First-principles data

## Mg3Y6Cu2Ni (Cmmm), +0.5% biaxial strain in the (010) plane
r2SCAN meta-GGA results
lowest optical phonon frequency at Γ (imaginary shown as negative): 61.51 cm⁻¹

## Mg2AuAlTe4 (I-42m)
TASK results
hole effective mass m_h* harmonically averaged over directions: 0.634 m₀